{"formula": "metathesis reaction RuOF4 + AlI3 → RuOF3I + AlFI2 in the gas phase", "xc": "r2SCAN-D4//ωB97X-D3(BJ)", "remark": "not checked against measurements", "transition-state enthalpy at 298 K (relative to the separated reactants, singlet path, step 2 of 2) [kJ/mol]": -123.2}
{"formula": "Ga dangling bond (backed by three N) after F addition, near the interface of Si3N4 on the polar faces of GaN", "case": "in the GaN, 0.6 Å away from interface 1 with Si3N4, gallium face (0001)", "xc": "r2SCAN", "remark": "one site in one model; the defect moves or rebonds away from this site; the site was built around H, so may be tight; a lower structure may be missing; the passivant also bonds to other atoms; not checked against measurements", "binding energy (positive if bound) relative to interstitial F 4.9 Å into the GaN (Fermi level at the CBM of GaN) [eV]": 3.63}
{"formula": "Ta2C", "sg": "P-3m1", "case": "Sn on C's site", "xc": "r2SCAN", "remark": "not checked against measurements", "solution energy (against bulk Sn and diamond) [eV]": 9.60}
{"formula": "*CHOH → *HCO + *H over Rh(100)", "xc": "r2SCAN+rVV10//rev-vdW-DF2", "remark": "not checked against measurements", "reaction energy (each species adsorbed separately) [eV]": -0.85}
{"formula": "elementary reaction TiBr4* → TiBr3* + Br* on the Si-terminated (111) surface of C54-phase TiSi2 at a preadsorbed H coverage of 17.6 nm⁻²", "case": "surface cell area 1.36 nm²", "xc": "rev-vdW-DF2", "remark": "this method missed its lab check on clean surfaces' barriers; the layer has a lower arrangement that the search missed; the surface itself rearranges; the search may have missed a lower arrangement of the layer; may include a further rebuilding of the surface; it binds differently on the clean surface", "energy of the transition state less that on the clean surface, both relative to the gas [eV]": 1.08}
{"formula": "thermal ALD of Cu on Cu(111) from Cu(P(CH3)3)(acac), then O3, then H2", "case": "doses: 10 Pa for 2 s then 100 Pa for 10 s then 100 Pa for 10 s, with 5 s purges, acac: acetylacetonate", "xc": "a mean-field microkinetic model on r2SCAN+rVV10//rev-vdW-DF2 (worse than guessing on published processes)", "remark": "this model missed its lab check; the model has no sink for the precursor's carbon, so any that stays limits growth; saturation is unsure, as dense layers rebuild the surface; unlimited, CVD-like growth from an endless supply of gas, with solid C favoured", "net Cu growth per cycle (200 °C) [atoms/nm²]": 58000, "net Cu growth per cycle (300 °C) [atoms/nm²]": 3300, "net Cu growth per cycle (400 °C) [atoms/nm²]": 270}
{"formula": "ordered Hf0.5Zr0.5O2", "sg": "#7", "case": "Au_{Hf} defect, spin magnetic moments of 1 and 0 μB in charge states 0 and -1, respectively", "xc": "HSE06", "remark": "such values missed their lab check", "emission width at 0 K (electron capture at charge 0) [eV]": 0.52}
{"formula": "α-cristobalite SiO2(101) with 4.9 single silanols per nm²", "case": "band of the Si-O stretch of OH bonded to Si (mixed with the motion of the slab's own bonds; bend of OH bonded to Si; the higher in wavenumber of 2 such; 6 modes per cell) at the reacting site before the step O-MoOCl3* + H2O → O-MoOCl2(OH)* + HCl (earlier: MoOCl4 binds at O-H and loses Cl as HCl), 1.6 nm² cell", "xc": "r2SCAN+rVV10", "remark": "not checked against measurements", "infrared intensity (per cell, field normal to the surface) [km/mol]": 750}
{"formula": "the aqueous equilibrium [Zr(OH)4(H2O)2] + C4H7NO4 ⇌ [Zr(C4H5NO4)(OH)2(H2O)2] + 2 H2O", "case": "ligand, in any protonation state: L-aspartate", "xc": "r2SCAN-D4/SMD//B3LYP-D4 with no outer waters", "remark": "not checked against measurements, and ωB97M-V/SMD's mean absolute error on binding constants is 9.3 log units", "log10 of the equilibrium constant at 25 °C": 6.8}
{"formula": "amorphous phase of InGaZnO4 (3 K/ps quench)", "case": "O atom (bonded to 1 In, 1 Ga and 1 Zn at 1.82 to 2.20 Å), pristine structure from quench run 6", "xc": "LAK on r2SCAN geometries", "remark": "such values missed their lab check; a learned potential made the glass", "quadrupole coupling C_Q of ¹⁷O [MHz]": -2.54}
{"formula": "glassy Zr2Al2O7", "case": "reaction Zr-O + H2 → Zr-H + H-O of one molecule with one Zr-O bond, single reaction site chosen for low E_product, 2 Å bond, first shell of attacked Zr: 6 O, of leaving O: 3 Zr, θ at O = 103° and 126° relative to the bond", "xc": "PBE0-D3(BJ) on r2SCAN+rVV10 geometries", "remark": "a learned potential made the glass; the attacked bond doesn't fully break", "theoretical gap of the cell at Γ (at the transition state) [eV]": 6.08, "theoretical gap of the cell at Γ (in the product) [eV]": 5.90}
{"formula": "rutile GeO2", "case": "H_{i}-As_{Ge} associate, +1 charge state, S = 1/2, symmetry close to C1", "xc": "HSE06", "remark": "this charge is never the stable one", "net spin on all the As atoms [electrons]": 0.32, "net spin on all the Ge atoms [electrons]": 0.05, "net spin on all the H atoms [electrons]": 0.00, "net spin on all the O atoms [electrons]": 0.63}
{"formula": "amorphous indium gallium zinc oxide with an atomic ratio of In:Ga:Zn = 3:1:1", "case": "O atom (bonded to 2 In and 3 Zn at 2.06 to 2.49 Å), pristine structure from quench run 8", "xc": "r2SCAN with semicore states", "remark": "such values missed their lab check; a learned potential made the glass", "quadrupole coupling C_Q of ¹⁷O [MHz]": -2.15}
{"formula": "clean Si(111)-2×2 with adatoms", "case": "reaction SbCl3(g) → SbCl2* + Cl* (dissociative adsorption; SbCl2 goes to the Si rest atom and Cl to the Si adatom) at an adatom and the nearest rest atom (bare Si and bare Si), 1.54 nm² cell", "xc": "r2SCAN+rVV10", "remark": "not checked against measurements", "adsorption energy before reaction (negative if bound) [eV]": -0.84, "reaction energy (from the separated reactants to the product, at the best site found) [eV]": -2.70}
{"formula": "non-crystalline In-Ga oxide of metal composition In:Ga = 1:2", "case": "O atom (neighbours Ga at 1.94 Å (which has 5 O), In at 2.10 Å (6 O), Ga at 2.13 Å (6 O), In at 2.14 Å (5 O)), quenched structure 1 without defects, reorganized into a lower-energy form, spectrum broadened by 1 eV, energy scale aligned using the measured ZnO peak", "xc": "r2SCAN with half a core hole", "remark": "such values missed their lab check; a learned potential made the glass", "onset of the O K-edge absorption (where the cross-section reaches 0.25 Mb) [eV]": 531.75, "centroid of the O K-edge absorption (over 528 to 548 eV) [eV]": 539.03, "peak energy of the O K-edge absorption (1st of 2 peaks) [eV]": 533.5, "peak energy of the O K-edge absorption (2nd of 2 peaks) [eV]": 538.9}
{"formula": "interstitial hydrogen in amorphous indium tin zinc oxide (In:Sn:Zn = 4:1:1)", "case": "independent structural model 4 with 150 atoms", "xc": "HSE06 (relaxed in HSE06) + transition-state theory with r2SCAN prefactors", "remark": "a learned potential made the glass; the activation energy is too high, to judge by measurements on In-Ga-Zn oxides", "activation energy of the defect's diffusivity (charge +1, 100 to 400 °C) [eV]": 1.19, "log10 of the diffusivity's Arrhenius prefactor in cm²/s (charge +1, 100 to 400 °C)": -1.2}
{"formula": "Ag interstitial in a-Zr2Al2O7", "case": "charge state -1, ground-state site in each structural model, averaged over models", "xc": "r2SCAN", "remark": "this method missed its lab check; a learned potential made the glass; charge or spin leaves the guest in some cells", "distance from Ag to its nearest atom [Å]": 2.29}
{"formula": "P21/c monoclinic phase of HfO2 with Ca dopants on 3.12% of cation sites and Mo co-dopants on 3.12%", "case": "unstressed, disorder represented by a single Hf30CaMoO64 quasirandom cell", "xc": "r2SCAN+rVV10", "remark": "not checked against measurements", "energy relative to the polar Pca21 phase [meV per formula unit]": -38.1}
{"formula": "Ge", "sg": "Fd-3m", "case": "Ti on Ge's site at the 90° Shockley partial, Burgers vector 1/6⟨112⟩, line along ⟨110⟩, glide plane (111), core structure: glide set, with the double-period reconstruction, one defect per 16.1 Å of line", "xc": "r2SCAN", "remark": "this method missed its lab check in Si", "binding energy to the dislocation (positive if they attract, charge -1) [eV]": 1.30, "binding energy to the dislocation (positive if they attract, charge 0) [eV]": 1.03}
{"formula": "pristine AlN(10-10)", "case": "band of the C-H stretch of CH3 bonded to N (the 6th highest in wavenumber of 6 such; one mode per cell) at the reacting site after the step Hf(NMe2)4 → Hf(NMe2)3* + NMe2*, cell area 0.9 nm²", "xc": "HSE06-D3(BJ)", "remark": "the product may have lower forms", "harmonic wavenumber [cm-1]": 2639}
{"formula": "product complex of the gas-phase protolysis Nb((CH3)3CN)(N(CH3)2)3 + (CH3)3CNH2 → Nb((CH3)3CNH)((CH3)3CN)(N(CH3)2)2 + HN(CH3)2", "case": "spin-zero state", "xc": "ωB97M-V//ωB97X-D3(BJ)", "remark": "not checked against measurements", "enthalpy at 298 K relative to the separated reactants [kJ/mol]": -34.8}
{"formula": "OH-covered monoclinic HfO2(-111) (2.3 terminal OH nm⁻², 2.3 bridging OH nm⁻²)", "case": "band of the antisymmetric C-H stretch of CH3 bonded to C (2 modes per cell) at the reacting site after the step O-H* + Si(nPr)Cl3 → O-Si(nPr)Cl2* + HCl, cell area 1.3 nm²", "xc": "r2SCAN+rVV10", "remark": "such values missed their lab check in r2SCAN+rVV10; the product may have lower forms", "harmonic wavenumber (intensity-weighted mean) [cm-1]": 3087, "anharmonic wavenumber (Morse estimate) [cm-1]": 2957, "harmonic wavenumber with D in place of H [cm-1]": 2286}
{"formula": "bare hexagonal La2O3(0001)", "case": "reaction LaCl3(PMe3)* + 3 H* (on O) → La vacancy holding 3 H + LaCl3(PMe3)(g) at a top La atom (originally bonded to 6 O), 1.20 nm² cell", "xc": "RPBE//r2SCAN+rVV10", "remark": "not checked against measurements; a state may be metastable", "desorption energy of the etch product [eV]": 1.56}
{"formula": "the gas-phase insertion IrCl3 + SiCl2 → Ir(SiCl3)Cl2", "xc": "ωB97X-D3(BJ)", "Hirshfeld charge on the Ir in the product [e]": 0.18, "Hirshfeld charge on the Si in the product [e]": 0.27}
{"formula": "bare Ta(110)", "case": "ordered monolayer of the phosphonic acid C4H11O3P (R-PO(OH)2 → RPO3* + H2, R = butyl), 5.21 molecules per nm², 2 per cell", "xc": "rev-vdW-DF2", "remark": "this kind of calculation missed its lab check; such tilts were far too large", "mean tilt of the tails from the surface normal [degrees]": 39.5}
{"formula": "W(110)-(2×1) with 0.5 ML of O in threefold hollow sites", "case": "Si atom (in SiH3; bonded to 3 H, and to 3 W of the surface) of the adsorbed product of the step SiH3(NiPr2) → SiH3* + NiPr2*, 0.88 nm⁻² coverage", "xc": "r2SCAN ΔSCF on r2SCAN+rVV10 geometries", "remark": "its lab check passed, but had no case like this; the product may have lower forms", "core-level Si 2p3/2 binding energy (from the Fermi level, calibrated to one measured line) [eV]": 99.41}
{"formula": "monolayer WSe2", "case": "one impact of a neutral 15 eV Ar atom, incident normally, aim point 0.1 Å from the uppermost atom, Se, path passing top-level Se at 0.10 Å and W 1.7 Å below the top at 1.81 Å, slab at 0 K, depth is distance below the host's highest atom, negative above it", "xc": "r2SCAN molecular dynamics", "remark": "one trajectory, not a mean", "kinetic energy of the slab (at 68.4 fs) [eV]": 5.25, "kinetic energy of the slab (at 86.9 fs) [eV]": 8.20, "kinetic energy of the slab (at 105.4 fs) [eV]": 5.83, "kinetic energy of the slab (at 151.3 fs) [eV]": 2.60, "kinetic energy of the slab (at 662.5 fs) [eV]": 3.72}
{"formula": "ferroelectric Pca2_1 Hf0.5Zr0.5O2(001) film sandwiched between Ti-terminated TiN(111) electrodes under short-circuit conditions", "case": "8 cation planes thick, ordered alloy, rock-salt TiN strained to fit the film, abrupt single-domain model, polarization counted from cubic fluorite, polarized from bottom to top, with one added H atom in the top electrode, one per 79 Å², neutral cell", "xc": "PBEsol on r2SCAN+rVV10 geometries", "remark": "not checked against measurements; the film became distorted at an interface", "formation energy of the added H (relative to H2 at 0 K, uncorrected) [eV]": 1.90}
{"formula": "Ta2N", "sg": "#162", "case": "C bound to the Ta vacancy, 5 Ta adjacent to C, host N shifted off the ideal sites, including the cost of creating the vacancy, C supplied by CH4 with H2 evolution, pure Ta as reference for the removed atom", "xc": "r2SCAN", "remark": "not checked against measurements", "solution energy (without zero-point energy) [eV]": 3.28, "solution energy (with zero-point energy) [eV]": 2.73}
{"formula": "alpha-Al2O3", "sg": "#167", "case": "Cr_{Al} defect, charge +1, spin 1, about C1 symmetry, nucleus: Al with 6 O at 1.85 to 1.96 Å, 3.26 Å from the atom with the most spin, mean of 2 alike", "xc": "r2SCAN on HSE06 geometries", "quadrupole coupling eQVzz/h of ²⁷Al [MHz]": -1.64, "net spin on the atom (in its Voronoi cell) [electrons]": 0.003}
{"formula": "IrCl3·(CH3)2NNH2 adduct preceding gas-phase protolysis to Ir(CH3N(CH3)NH)Cl2 and HCl", "case": "total spin 1", "xc": "r2SCAN-D4//ωB97X-D3(BJ)", "remark": "not checked against measurements; strong spin-orbit coupling is left out", "enthalpy at 298 K relative to the separated reactants [kJ/mol]": -175.4}
{"formula": "decomposition of surface-bound H2O to surface-bound OH and H on Mo(321) with 9.0 coadsorbed CO per nm²", "case": "surface cell area 1.11 nm²", "xc": "r2SCAN+rVV10//rev-vdW-DF2", "remark": "the same calculation in rev-vdW-DF2 missed its lab check on clean surfaces' barriers; the layer rearranges into a higher form than its reference, and a lower one may exist; the layer has a lower arrangement that the search missed; the search may have missed a lower arrangement of the layer", "activation barrier from the adsorbed reactant [eV]": 1.12}